optB86b-vdW on r2SCAN geometries run on hexagonal VN (space group #187), vacancy-assisted In migration, from substitutional In on the N sublattice plus an N vacancy, the most stable pair having In on an V site (remark: not checked against measurements; a structure wasn't relaxed in its final electronic state; an upper bound; activation energies built on it missed their lab check) finished: in-plane migration barrier, (001) plane = 3.60 eV, upper-bound activation energy for migration in three dimensions = 4.07 eV, highest saddle-point energy for solute jumps, relative to the most stable solute–vacancy pair = 2.01 eV
DFT-r2SCAN run on diffusion of the pair of substitutional Mn and a vacancy on Si sites along the (131) twin boundary in C54 TiSi2, cell setting with a < b < c (remark: not checked against measurements) finished: diffusion barrier along [101̄] = 1.50 eV, migration barrier in the plane, perpendicular to [101̄] = 2.06 eV, lowest activation energy for migration along the boundary minus that in the bulk = 0.59 eV, migration barrier in the easiest direction minus the bulk's, plus the segregation energy = -1.17 eV
PBEsol on r2SCAN geometries run on tetragonal TiAlN₂ (space group #141), Taᵢ diffusion, alloy with an ordered atomic arrangement (remark: not checked against measurements; a lower path may be missing) finished: migration barrier in all three dimensions = 3.68 eV, solution energy at the highest saddle point, relative to bulk Ta = 12.03 eV
PBEsol on r2SCAN geometries run on cubic RuAl (space group #221), vacancy-assisted Bi migration, on the Ru sublattice, in a pair with one Ru vacancy (remark: not checked against measurements; an upper bound; activation energies built on it missed their lab check) finished: migration barrier in all three dimensions = 2.55 eV, highest saddle-point energy for solute jumps, relative to the most stable solute–vacancy pair = 1.86 eV
DFT-r2SCAN run on TaN (space group P-6m2), Os migration by the interstitial mechanism (remark: not checked against measurements) finished: in-plane migration barrier, (001) plane = 1.80 eV, upper-bound activation energy for migration in three dimensions = 3.53 eV, solution energy at the highest saddle point, relative to bulk Os = 14.93 eV
optB86b-vdW on r2SCAN geometries run on cubic HfC (space group #225), Znᵢ diffusion (remark: not checked against measurements) finished: migration barrier in all three dimensions = 1.64 eV, solution energy at the highest saddle point, relative to bulk Zn = 8.08 eV
optB86b-vdW on r2SCAN geometries run on cubic NiSi₂ (space group #225), Mnᵢ diffusion (remark: not checked against measurements) finished: migration barrier in all three dimensions = 3.57 eV, solution energy at the highest saddle point, relative to bulk Mn = 3.76 eV
PBEsol on r2SCAN geometries run on hexagonal WC (space group #187), vacancy-assisted Pt migration, on the W sublattice, in a pair with one W vacancy (remark: not checked against measurements; activation energies built on it missed their lab check) finished: in-plane migration barrier, (001) plane = 4.20 eV, upper-bound activation energy for migration in three dimensions = 4.54 eV, highest saddle-point energy for solute jumps, relative to the most stable solute–vacancy pair = 3.73 eV
DFT-PBEsol run on diffusion of the Cu self-interstitial in bulk θ-CuAl2 (remark: the same calculation in r2SCAN missed its lab check) finished: migration energy = 0.68 eV
optB86b-vdW on r2SCAN geometries run on hexagonal NbN (space group #187), vacancy-assisted Ge migration, on the N sublattice, in a pair with one N vacancy (remark: not checked against measurements; a structure wasn't relaxed in its final electronic state; activation energies built on it missed their lab check) finished: in-plane migration barrier, (001) plane = 3.62 eV, upper-bound activation energy for migration in three dimensions = 5.65 eV, highest saddle-point energy for solute jumps, relative to the most stable solute–vacancy pair = 2.90 eV
DFT-r2SCAN run on diffusion of the pair of substitutional S and a vacancy on Si sites along the coincidence interface of Si-terminated CoSi2(111) with β-Si3N4(0001), near-coincidence 4:1 cell, rotated through 0°, Si₃N₄ layer under -1.2% and -1.2% in-plane strain (remark: this method missed its lab check; an idealized interface; depends on the coverage, as the cell is narrow) finished: diffusion barrier along [1̄01] = 2.17 eV, diffusion barrier along [12̄1] = 2.17 eV, lowest activation energy for migration along the boundary minus that in the bulk = 0.08 eV, migration barrier in the easiest direction minus the bulk's, plus the segregation energy = -0.56 eV
DFT-PBEsol run on diffusion of the interstitial B along the coincidence interface of RuAl(110) with Ti-terminated TiN(111), matched at 13:21 surface cells, rotated by 11.3°, TiN strained by 1.7% and -1.2% (remark: the same calculation in r2SCAN missed its lab check; an idealized interface) finished: diffusion barrier along [001] = 1.96 eV, diffusion barrier along [11̄0] = 1.96 eV, lowest activation energy for migration along the boundary minus that in the bulk = 0.59 eV, migration barrier in the easiest direction minus the bulk's, plus the segregation energy = -0.49 eV
RPBE run on diffusion of the pair of substitutional W and a vacancy on Ni sites in bulk MnP-type NiSi (remark: not checked against measurements) finished: migration energy = 1.97 eV
DFT-PBEsol run on diffusion of the pair of substitutional W and a vacancy on Ni sites in bulk CsCl-type NiAl (remark: not checked against measurements) finished: migration energy = 2.59 eV
optB86b-vdW on r2SCAN geometries run on hexagonal Pd₂Si (space group #189), Feᵢ diffusion (remark: not checked against measurements; the whole cell distorts, so it may depend on the cell's size) finished: migration barrier in all three dimensions = 2.10 eV, solution energy at the highest saddle point, relative to bulk Fe = 3.11 eV
RPBE on r2SCAN geometries run on cubic Mo₃Si (space group #223), vacancy-assisted Bi migration, on the Mo sublattice, in a pair with one Mo vacancy (remark: not checked against measurements; an upper bound; activation energies built on it missed their lab check) finished: diffusion barrier along [010] = 3.46 eV, upper-bound activation energy for migration in three dimensions = 3.48 eV, highest saddle-point energy for solute jumps, relative to the most stable solute–vacancy pair = 2.03 eV
DFT-r2SCAN run on tetragonal NbAl₃ (space group #139), vacancy-assisted Na migration, on the Al sublattice, in a pair with one Al vacancy (remark: not checked against measurements; an upper bound; activation energies built on it missed their lab check) finished: in-plane migration barrier, (001) plane = 1.43 eV, upper-bound activation energy for migration in three dimensions = 1.90 eV, highest saddle-point energy for solute jumps, relative to the most stable solute–vacancy pair = 0.69 eV
RPBE on r2SCAN geometries run on hexagonal NbSi₂ (space group #180), vacancy-assisted Ni migration, on the Si sublattice, in a pair with one Si vacancy (remark: not checked against measurements; activation energies built on it missed their lab check) finished: diffusion barrier along [001] = 0.70 eV, upper-bound activation energy for migration in three dimensions = 1.00 eV, highest saddle-point energy for solute jumps, relative to the most stable solute–vacancy pair = 0.70 eV
DFT-r2SCAN run on hexagonal V₂AlC (space group #194), vacancy-assisted Fe migration, on the Al sublattice, in a pair with one Al vacancy (remark: not checked against measurements; activation energies built on it missed their lab check) finished: in-plane migration barrier, (001) plane = 0.97 eV, highest saddle-point energy for solute jumps, relative to the most stable solute–vacancy pair = 0.97 eV
PBEsol on r2SCAN geometries run on cubic RhAl (space group #221), vacancy-assisted Ir migration, from substitutional Ir on the Al sublattice plus an Al vacancy, the most stable pair having Ir on an Rh site (remark: not checked against measurements; an upper bound; activation energies built on it missed their lab check) finished: migration barrier in all three dimensions = 2.26 eV, highest saddle-point energy for solute jumps, relative to the most stable solute–vacancy pair = 1.84 eV
DFT-PBEsol run on rutile GeO₂ (space group #136), Arᵢ diffusion, path: the lowest for long-range travel along one line, charge 0 (remark: not checked against measurements) finished: migration barrier = 0.27 eV, migration volume (positive if pressure raises the barrier) = 2.2 Å³, slope of migration energy vs. tensile biaxial strain in the (001) plane = -54 meV/%, min. dE_m/dε over orientations (uniaxial stress ∥ [100], tensile ε > 0) = -47 meV/%, largest (most positive) strain coefficient of the migration energy among orientations, under uniaxial tension along [100] = 20 meV/%
PBEsol on r2SCAN geometries run on tetragonal Nb₄N₃ (space group #139), vacancy-assisted Ta migration, on the Nb sublattice, in a pair with one Nb vacancy (remark: not checked against measurements; activation energies built on it missed their lab check) finished: in-plane migration barrier, (001) plane = 3.45 eV, upper-bound activation energy for migration in three dimensions = 4.57 eV, highest saddle-point energy for solute jumps, relative to the most stable solute–vacancy pair = 3.45 eV
optB86b-vdW on r2SCAN geometries run on cubic RuSi (space group #221), vacancy-assisted Ta migration, on the Si sublattice, in a pair with one Si vacancy (remark: not checked against measurements; activation energies built on it missed their lab check) finished: migration barrier in all three dimensions = 4.23 eV, highest saddle-point energy for solute jumps, relative to the most stable solute–vacancy pair = 4.23 eV
RPBE on r2SCAN geometries run on orthorhombic RhSi (space group #62), vacancy-assisted Mg migration, Si sublattice, paired with V_Si, lattice parameters b < a < c (remark: not checked against measurements; activation energies built on it missed their lab check) finished: diffusion barrier along [010] = 0.98 eV, upper-bound activation energy for migration in three dimensions = 1.81 eV, highest saddle-point energy for solute jumps, relative to the most stable solute–vacancy pair = 0.40 eV
RPBE on r2SCAN geometries run on ZrC (space group Fm-3m), Ir migration by the vacancy mechanism, on C's site, paired with a vacancy of C (remark: not checked against measurements; activation energies built on it missed their lab check) finished: migration barrier in all three dimensions = 2.45 eV, highest saddle-point energy for solute jumps, relative to the most stable solute–vacancy pair = 1.00 eV
DFT-r2SCAN run on trigonal Ni₂Al₃ (space group #164), vacancy-assisted Mo migration, on the Al sublattice, in a pair with one Al vacancy (remark: not checked against measurements; activation energies built on it missed their lab check) finished: in-plane migration barrier, (001) plane = 0.92 eV, upper-bound activation energy for migration in three dimensions = 1.37 eV, highest saddle-point energy for solute jumps, relative to the most stable solute–vacancy pair = 0.92 eV
PBEsol on r2SCAN geometries run on TaC (space group Fm-3m), Os migration by the vacancy mechanism, on Ta's site, paired with a vacancy of Ta (remark: not checked against measurements; activation energies built on it missed their lab check) finished: migration barrier in all three dimensions = 4.94 eV, highest saddle-point energy for solute jumps, relative to the most stable solute–vacancy pair = 3.35 eV
RPBE run on diffusion of the pair of substitutional Cl and a vacancy on Ir sites along the Σ5 (310)[001] symmetric tilt grain boundary in CsCl-type IrAl (remark: not checked against measurements; a path might leave an antisite behind; a lower path may exist) finished: diffusion barrier along [13̄0] = 4.79 eV, lowest activation energy for migration along the boundary minus that in the bulk = -1.73 eV, migration barrier in the easiest direction minus the bulk's, plus the segregation energy = -3.10 eV
PBEsol on r2SCAN geometries run on hexagonal MoP (space group #187), vacancy-assisted Fe migration, on the P sublattice, in a pair with one P vacancy (remark: not checked against measurements; an upper bound; activation energies built on it missed their lab check) finished: in-plane migration barrier, (001) plane = 1.81 eV, upper-bound activation energy for migration in three dimensions = 3.68 eV, highest saddle-point energy for solute jumps, relative to the most stable solute–vacancy pair = 0.62 eV
RPBE run on diffusion of the Ti vacancy along the Σ11 (113)[1-10] symmetric tilt grain boundary in rock-salt TiN (remark: not checked against measurements; not relaxed in its magnetic state) finished: diffusion barrier along [11̄0] = 1.24 eV, lowest activation energy for migration along the boundary minus that in the bulk = -2.30 eV, migration barrier in the easiest direction minus the bulk's, plus the segregation energy = -2.67 eV
DFT-r2SCAN run on cubic HfN (space group #225), Geᵢ diffusion (remark: not checked against measurements) finished: migration barrier in all three dimensions = 3.39 eV, solution energy at the highest saddle point, relative to bulk Ge = 11.97 eV
DFT-PBEsol run on zinc blende AlAs (space group #216), Znᵢ diffusion, path: the lowest for long-range travel, charge 0 (remark: not checked against measurements) finished: migration barrier = 0.99 eV